[HSE06] NaFeH₃ (space group P6₃/mmc, no. 194), spins 90° spiral: largest spin moment on one atom = 0.001 μB